First-principles data

gaseous Fe(dmbd), name: (2,3-dimethylbutadiene)iron; ωB97M-V//ωB97X-D3(BJ) (remark: a ground state's spin is unsure; the ion may have a lower form); Fe 4s share of the extra electron's orbital in the relaxed anion 36 %; C 2p share of the extra electron's orbital in the relaxed anion 32 %; C 2s share of the extra electron's orbital in the relaxed anion 4 %; share of the extra electron's orbital in the relaxed anion that lies outside the free atoms' occupied shells 23 %; root-mean-square radius of the extra electron's orbital in the relaxed anion 2.6 Å
polar orthorhombic (Pca21) ZrO2 with In on 3.12% of the cation sites and Nb on 3.12% of the cation sites, stress-free, one quasi-random Zr30InNbO64 cell, uniform polarization reversal with oxygen crossing the cation planes, through Pbcm; DFT-LDA (remark: the same calculation in r2SCAN+rVV10 missed its lab check; real films switch at far lower fields); intrinsic coercive field from the path's steepest slope (forward) 14.2 MV/cm; intrinsic coercive field from the path's steepest slope (backward) 14.2 MV/cm
Si(100)-(2×1):H with one H per dimer atom, Hf(NO3)4 adsorbed, 1.18 nm² cell; r2SCAN+rVV10 (remark: a lower, reacted state exists); shortest distance from the molecule's Hf to the surface's H 2.03 Å
Ti(CH3CH(CH3)O)3(CH3C(CH3)O) adsorbed on Al-terminated Al3Ti(110); rev-vdW-DF2; net Bader charge on the adsorbate -2.53 e; work function change on adsorption (one adsorbate per 1.87 nm²) -0.85 eV; highest harmonic wavenumber of the adsorbate 3033 cm-1
H-doped perovskite CaTiO<sub>3</sub> (2 interstitial H, 1 Ca-site vacancy in 8 formula units), lowest arrangement found, stress-free, space group P1, pseudocubic axes a ≤ b ≤ c; PBEsol on r2SCAN+rVV10 geometries (remark: not checked against measurements); mean Born effective charge of O along a -2.98 e; mean Born effective charge of O along b -2.91 e; mean Born effective charge of O along c -2.79 e; mean Born effective charge of H along a 0.40 e; mean Born effective charge of H along b 0.50 e; mean Born effective charge of H along c 0.40 e
zinc-blende gallium(III) arsenide (F-43m), Bi-on-As substitution, neutral; PBEsol (partly with r2SCAN force constants) + T-matrix and Boltzmann transport (remark: the same calculation in r2SCAN missed its lab check); lattice thermal conductivity at 300 K (1e17 defects/cm³) 35.8 W/(m K); lattice thermal conductivity at 300 K (1e18 defects/cm³) 35.1 W/(m K); lattice thermal conductivity at 300 K (1e19 defects/cm³) 30.9 W/(m K); lattice thermal conductivity at 300 K (1e20 defects/cm³) 20.7 W/(m K); lattice thermal conductivity at 300 K (1e21 defects/cm³) 9.21 W/(m K)
fluorinated monoclinic ZrO<sub>2</sub>(001) surface with 7.5 bridging F atoms per nm², surface O atom (bonded to 4 Zr; 2.5 Å below the surface's top heavy atom; one of 8 alike); r2SCAN on r2SCAN+rVV10 geometries; Bader charge of O (ground state) -1.35 e; Bader charge of O (with the core hole, counting its charge) -0.84 e; range of the initial-state O 1s shifts over the like atoms (highest less lowest) 0.16 eV
amorphous In-Ga-Zn oxide (In:Ga:Zn = 4:2:3), In atom (neighbours O at 2.14, 2.16, 2.16, 2.27 and 2.34 Å; H at 1.99 Å; nearest metal Ga at 3.12 Å; 1.99 Å from the defect) at an O vacancy holding one H (charge +1; as H on metal; the missing O was bonded to 3 In; nearest metals In at 2.1 Å, In at 2.2 Å, In at 2.4 Å, In at 3.1 Å and In at 3.2 Å); HSE06 on r2SCAN geometries (remark: such values missed their lab check, which had only other elements; a learned potential made the glass); quadrupole coupling C_Q of ¹¹⁵In 177 MHz; field-gradient asymmetry η 0.82
the gas-phase dissociative electron attachment e⁻ + SiI(OMe) → Si(OMe)⁻ + I; B2GP-PLYP-D3(BJ)//ωB97X-D3(BJ) (remark: not checked against measurements); thermochemical threshold energy at 0 K 2.76 eV
orthorhombic antipolar Hf<sub>0.5</sub>Zr<sub>0.5</sub>O<sub>2</sub> (space group No. 61, Pbca) containing gadolinium on 6.25% of its cation sites and charge-balancing oxygen vacancies on 1.56% of its O sites, clamped to the polar phase's (111) plane at -2% biaxial strain, in its own lowest orientation, one quasi-random Hf15Zr15Gd2O63 cell; DFT (PBEsol) (remark: not checked against measurements); energy relative to the polar Pca21 film -9.0 meV per formula unit
bare TiN(100), MoO2Br2 adsorbed on a full inhibitor layer of aniline (bound by aniline → C6H6N* + ½ H2; 4.5 per nm²), less one molecule per cell,, 1.78 nm² cell; rev-vdW-DF2//r2SCAN+rVV10 (remark: not checked against measurements); molecular adsorption energy (negative if bound) -3.39 eV
surface reaction CH<sub>2</sub>C_ads → CH<sub>2</sub>_ads + C<sub>ads</sub> over Ni(111); rev-vdW-DF2; C-C distance in the transition state (breaking bond) 2.01 Å; magnitude of the transition state's imaginary frequency (rigid slab) 409 cm-1; net Bader charge on the adsorbate in the transition state -0.72 e; zero-point correction to the forward barrier -0.11 eV
amorphous InGaZnO<sub>4</sub> cooled from the melt at 3 K/ps, O atom (bonded to 3 In and 1 Zn at 1.96 to 2.36 Å), defect-free, quenched sample 4; HSE06 on r2SCAN geometries (remark: such values missed their lab check; a learned potential made the glass); quadrupole coupling C_Q of ¹⁷O -2.42 MHz
first saddle point along the Y–O bond-breaking path for YF<sub>2</sub>(H<sub>2</sub>O)-OY(OH)<sub>2</sub>(H<sub>2</sub>O) (Y<sub>2</sub>O<sub>3</sub> cluster model) + HF + H<sub>3</sub>O⁺ in water, 3 further explicit waters, etchant at 1 mol/L, its parts already together, a path on which the metal first binds the new group; at this point: Y-F forms; ωB97M-V/SMD//B3LYP-D4; Y-O Wiberg bond order (bond to the leaving group) 0.39; intrinsic atomic orbital charge on the central Y 1.49 e; intrinsic atomic orbital charge on the leaving O -0.83 e; Y-F Wiberg bond order (forming bond) 0.11
AlHBr* → AlH* + Br* on Mo(110); RPBE//rev-vdW-DF2 (remark: a bond is so stretched that an adsorbate may be little more than its pieces; no saddle, as the path falls straight to the products); energy of the proposed path's top above the adsorbed reactant 0.13 eV
β-gallium(III) oxide (C2/m), Li-on-Ga substitution, on the Ga site with 4 O neighbours at a mean 1.84 Å, net spin 1 μB at charge -1 and 0 μB at charge -2, in a metastable form at charge -2; HISS (remark: such values missed their lab check); emission width at 0 K (electron capture at charge -1) 0.62 eV